Computed values

With r2SCAN + a Boltzmann size-effect model, we obtain for Ti3B4 (space group Immm) ((100) top surface, current in that plane and perpendicular to [010], single crystal with fully diffuse surfaces) (remark: not checked against measurements; its bulk resistivity comes from a calculation that missed its lab check) a line resistivity at 295 K (5 nm CD, aspect ratio 1) of 66.3 μΩ cm, a line resistivity at 295 K (10 nm CD, aspect ratio 1) of 43.1 μΩ cm and a line resistivity at 295 K (20 nm CD, aspect ratio 1) of 30.9 μΩ cm.
Calculations on one Sc atom on free-standing monolayer h-BN with a six-atom hole (one ring) whose 6 rim atoms each carry one H with rev-vdW-DF2 on r2SCAN+rVV10 geometries (remark: the same calculation in r2SCAN+rVV10 missed its lab check) yield an E_b at the lowest-energy site, relative to the free atom (positive = bound) of 0.78 eV, a saddle-point energy for permeation relative to the free atom of -0.28 eV, a lowest-energy-site energy with respect to an adatom on the pristine monolayer of -0.25 eV and an E_TS for penetration vs. adatom on the pristine sheet of 0.26 eV.
With RPBE//r2SCAN+rVV10, we obtain for the reaction Sn* + HfCl4(g) → [1 Hf in Sn's place]* + SnCl4(g) at a top Sn atom (originally bonded to 5 O) on bare (110) surface of rutile SnO₂ (lateral cell area of 1.29 nm²) (remark: not checked against measurements; sensitive to the slab's thickness) a calculated reaction energy of the conversion reaction of -0.93 eV.
With r²SCAN, we obtain for B hopping between interstitial positions in cubic columbium (space group Im3̄m) (path: the lowest for long-range travel) (remark: an unconfirmed saddle; the same calculation in PBEsol missed its lab check) a ΔP_min, lowest principal value of the transition-state elastic dipole tensor less the orientational average of the ground-state one (P > 0 for expansion) of -6.9 eV, a middle eigenvalue of ΔP = P_saddle − ⟨P_ground state⟩, with ⟨ ⟩ the average over orientations (positive for lattice expansion) of 4.0 eV and a maximum eigenvalue of the elastic dipole difference P_saddle − ⟨P_gs⟩, with ⟨ ⟩ the average over orientations (positive = expansive) of 4.0 eV.
Calculations on an O atom (bonded to 1 In and 2 Ga; to 1 In and 3 Ga without the defect; 2.72 Å from the defect) at an O vacancy (charge +2; the missing O was bonded to 2 In and 2 Ga; nearest metals Ga at 2.0 Å, In at 2.4 Å, In at 3.0 Å, Ga at 3.1 Å and In at 3.3 Å) in non-crystalline In-Ga oxide of metal composition In:Ga = 1:5 with HSE06 on r2SCAN geometries (remark: such values missed their lab check; a learned potential made the glass; includes a lasting rearrangement of the glass) yield a ¹⁷O quadrupole coupling C_Q (eQV_zz/h) of -4.61 MHz.
Calculations on monolayer SnS2 on a polar monolayer of CuInP2Se6 (√3×√3 on 1×1 cells, rotated by 30°, the polar layer strained to fit, the polar layer's dipole away from SnS2, which lies on its side without the Cu) with r2SCAN+rVV10 (remark: not checked against measurements) yield a conduction band offset ΔE_c (SnS₂ minus polar layer) of -0.578 eV and a conduction band minimum of SnS₂ relative to the vacuum level below the polar layer of -4.667 eV.
Calculations on the reaction PtCl(g) → Pt(g) + Cl(g) with PBE0-D3(BJ)//ωB97X-D3(BJ) (remark: not checked against measurements; a ground state's spin is unsure) yield a D_0 of 3.34 eV.
With ωB97M-V//PBE0-D3(BJ), we obtain for the gas-phase reaction AlCl3(PH3) → AlCl3 + PH3 (remark: this method missed its lab check) a bond strength as the dissociation enthalpy at T = 298 K of 73.1 kJ/mol, a Gibbs free energy change of the reaction at 298 K and 1 bar of 32 kJ/mol, a Gibbs free energy change of the reaction at 500 K and 1 bar of 3 kJ/mol and a Gibbs free energy change of the reaction at 700 K and 1 bar of -25 kJ/mol.
With PBEsol + Boltzmann transport with a constant relaxation time, we obtain for orthorhombic tungsten(IV) telluride (relaxed using the r2SCAN functional, a the shortest axis and c the longest) (remark: the same calculation in r2SCAN missed its lab check on Hall coefficients for a constant mean free path; without dispersion, so weakly bound layers or chains may lie too far apart; its Fermi surface is small, so slight doping could change this greatly; so anisotropic that a polycrystal's value can lie far from the mean) a normal Hall coefficient at 295 K (low field along a, negative for n-type conduction) of -124 ×10⁻¹⁰ m³/C, an ordinary Hall effect (OHE) coefficient in a weak b-axis magnetic field at 295 K (negative for electrons) of -156 ×10⁻¹⁰ m³/C, a low-field ordinary Hall coeff. (295 K, B ∥ c, n-type negative) of -158 ×10⁻¹⁰ m³/C and an ordinary Hall coefficient R_0 in the weak-field limit at 295 K, averaged over directions (negative for electron-like carriers) of -146 ×10⁻¹⁰ m³/C.
With ωB97M-V//PBE0-D3(BJ), we obtain for the gas-phase reaction Mg(iPr-amd)2 + HF → MgF(iPr-amd) + HiPr-amd (iPr-amd: N,N'-diisopropylacetamidinato) (remark: not checked against measurements) a ΔH_rxn at 298 K of -9.7 kJ/mol, a Gibbs free energy change of the reaction at 298 K and 1 bar of -29 kJ/mol, a Gibbs free energy change of the reaction at 500 K and 1 bar of -43 kJ/mol and a Gibbs free energy change of the reaction at 700 K and 1 bar of -58 kJ/mol.
With LAK on r2SCAN geometries, we obtain for a Zn atom (bonded to 4 O at 1.93 to 2.11 Å) in non-crystalline Ga-Zn oxide of metal composition Ga:Zn = 1:2 (pristine, quenched model 2) (remark: such values missed their lab check; a learned potential made the glass) a QCC C_Q for Zn-67 of 22.2 MHz.
Calculations on Te_ad on free-standing ML GaTe with rev-vdW-DF2 (remark: such values missed their lab check) yield an ε(+/0) − E_v of -0.14 eV, a donor ionization energy (+/0) of 1.59 eV, a defect level ε(+1/0) with respect to the vacuum level of -5.64 eV, an acceptor ionization energy (0/-) of 1.77 eV, an E_c − ε(0/-) of -0.32 eV and a defect level ε(0/-1) with respect to the vacuum level of -3.73 eV.
With PBEsol (partly with r2SCAN force constants) + T-matrix and Boltzmann transport, we obtain for C on O's site in α-Al2O3 (space group R-3c) (charge -1, 1 unpaired electron, no free-carrier scattering, 1e20 defects/cm³, averaged over directions) (remark: the same calculation in r2SCAN missed its lab check on dopants that give free carriers; the defect's scattering is probably a little low; leaves out scattering by the defect's spin or reorientation) a k_L (T = 300 K, boundary scattering length 20 nm) of 11.8 W/m-K, a k_L (T = 300 K, boundary scattering length 100 nm) of 19.6 W/m-K and a k_L (T = 300 K, boundary scattering length 1000 nm) of 28.9 W/m-K.
With HSE, we obtain for Ge on Sb's site in AlSb (space group F-43m) (charge -1) a distance between Ge and its 4 nearest Al neighbours of 2.48 angstrom and a k_stretch(Ge–Al) for the 4 nearest Al atoms of 6.0 eV/Å².
Calculations on H* on clean Ni(111) (coverage of 1.20 nm⁻²) with r2SCAN+rVV10 yield an adsorbate net charge from Bader analysis of -0.29 e, a change in work function on adsorption (ΔΦ) of 0.03 eV and an adsorbate magnetic moment, Hirshfeld spin analysis, magnitude of 0.01 μ_B.
With RPBE//rev-vdW-DF2, we obtain for the reaction Al(iPr-amd)(CH3)2* → Al(CH3)2* + iPr-amd* on Cu(111) (iPr-amd: N,N'-diisopropylacetamidinate) an apparent activation energy relative to the gas-phase reactant of 2.31 eV.